r²SCAN molecular dynamics run on hydroxylated m-HfO2(-111) (terminal OH 2.3 nm⁻², bridging OH 2.3 nm⁻²) with 3.1 nm⁻² of OH then replaced by Cl, one impact of a neutral 25 eV Ar atom, normally incident, aim offset 0.1 Å from the highest Hf atom, line passing O (at the top) at 1.87 Å and Hf (1.0 Å below the top) at 0.10 Å, slab 0 K (remark: the total energy wasn't well conserved; one trajectory, not a mean) finished: maximum O recoil energy in the slab = 1.24 eV, maximum Hf recoil energy in the slab = 10.57 eV, maximum H recoil energy in the slab = 0.26 eV, maximum Cl recoil energy in the slab = 0.56 eV